BiTl3Te3 (space group R3m)
functional: HSE
theoretical E_g (direct): 0.86 eV

CdRbBr3 (space group P6_3/mmc)
functional: HSE
theoretical E_g (direct): 4.01 eV
density: 4.13 g cm⁻³
energy relative to competing phases: 17 meV atom⁻¹
measured: CdRbBr3 (NH4CdCl3 type, Pnma): density 4.68 g/cm³

wurtzite MgTe (space group P6_3mc)
functional: HSE
theoretical E_g (direct): 3.30 eV
density: 3.73 g cm⁻³
energy relative to competing phases: -506 meV atom⁻¹
measured: band gap 3.49 eV (β, wurtzite, direct), density 3.85 g/cm³ (wurtzite)

TaCsAs2 (space group I-42d)
functional: HSE
theoretical E_g (direct): 0.68 eV

AuAgBr3Cl (space group Cc)
functional: HSE
theoretical E_g (direct): 1.69 eV

BeNaBO3 (space group P-1)
functional: HSE
theoretical E_g (direct): 6.72 eV

PbGeO3 (space group Pm-3m)
functional: r²SCAN
theoretical E_g (direct): 1.92 eV

rock salt CsF (space group Fm-3m)
functional: GGA-PBE
theoretical E_g (direct): 5.56 eV

AlNaTe2 (space group Pna2_1)
functional: HSE
theoretical E_g (direct): 3.06 eV

Rb2NiAs2 (space group Pnma)
functional: HSE
theoretical E_g (direct): 2.03 eV

TlBi3O4Br2 (space group P4/mmm)
functional: r²SCAN+rVV10
theoretical E_g (direct): 2.06 eV

K2NiCoCl6 (space group P21/c)
functional: r²SCAN+U+rVV10
theoretical E_g (direct): 2.91 eV

ScCsO2 (space group P6_3/mmc)
functional: HSE
theoretical E_g (direct): 4.39 eV
density: 5.43 g cm⁻³
energy relative to competing phases: 145 meV atom⁻¹

Sn2Fr4S5 (space group Cm)
functional: HSE
theoretical E_g (direct): 3.12 eV

NaPbIrF6 (space group P312)
functional: r²SCAN
theoretical E_g (direct): 2.47 eV

NaMoO2(IO4) (space group P21212)
functional: HSE
theoretical E_g (direct): 4.55 eV